First-principles data

Formula  Symmetry  System  Functional  Remark  Result  lab value
Ba₅V₂SbO₁₀  Cm, no. 8  -  PBE+U  -  largest single-site spin moment (m_max) 1.820 μB  -
NbMoSSe₃  P3m1, no. 156  +1% uniaxial strain along [1-100]  PBE+D3(BJ)  -  average transverse strain -0.198 %  -
Mn₃Ag₂Cu₅  P4/mmm, no. 123  +1.6% biaxial strain in the (001) plane, other dimensions held  DFT (LDA)  -  magnetization M 1.07 μ_B/atom  -
AlPb  C2/m, no. 12  -  DFT (PBEsol)  -  unit-cell edge length a 11.21 angstrom; cell length b 3.335 angstrom; c-axis lattice parameter 5.454 angstrom; ρ 8.119 g/cm3; average distance from each atom to its closest neighbor 2.978 angstrom; interaxial angle β in the conventional cell 110.0 deg  -
HfZr₄V₂N₇  Cm, no. 8  +1% biaxial strain in the (001) plane  PET-MAD-S 1.6 (machine-learned potential)  -  atomic volume 11.3 Å³ per atom  -
alpha-magnesium bismuthide  P3̄m1, no. 164  -  PET-OMat-S (machine-learned potential)  -  atomic volume 28.7 Å³ per atom  -
CdMg₃O₄  P3m1, no. 156  -  DFT (PBEsol)  -  average electron effective mass 0.31 m₀  -
In2GaP3  Cm  -  MACE-MPA-0 (machine-learned potential)  -  incompressibility 71 GPa  -
marcasite-type ruthenium diphosphide  -  +1% uniaxial strain along [100]  TPSS  -  hole effective mass mh* harmonically averaged over directions 0.259 m₀  -
InGaO3  Cm  -  HSE06@PBE  -  calculated band gap 2.51 eV  InGaO3 (β-Ga2O3 type, C2/m): band gap 3.3 eV (approximate)
Ta3Mo2CrN6  C2/m  -  PET-OMat-S (machine-learned potential)  -  lowest zone-centre optic mode frequency (negative when imaginary) 110.7 cm-1  -
Hf2Sn2S7Se  Cm  -2% biaxial strain in the (001) plane  DFT (PBEsol)  -  strain energy 6.270 meV/atom; average in-plane stress (σxx + σyy)/2 (tensile > 0) -2.167 GPa  -
InScMn₂O₆  P3̄m1, no. 164  spins ferromagnetic  DFT (PBE)  doubtful: it includes the strain energy of another functional's geometry  formation energy per atom -2.14 eV atom⁻¹  -
PbSnO2  Cmc21  -  rVV10  -  hole effective mass mh* harmonically averaged over directions 1.582 m₀  -
Ru2CoPdSi8  R3m  at 6 GPa  PET-OMAD-S (machine-learned potential)  -  atomic volume 13.9 Å³ per atom  -
Ru₃IrO₈  C2/m, no. 12  -0.75% biaxial strain in the (001) plane  DFT (r2SCAN)  -  unit-cell edge length a 8.904 angstrom; cell length b 6.220 angstrom; c-axis lattice parameter 4.535 angstrom; ρ 8.244 g/cm3; average distance from each atom to its closest neighbor 1.943 angstrom; shortest Ru–neighbor distance in the first coordination shell 1.937 angstrom  -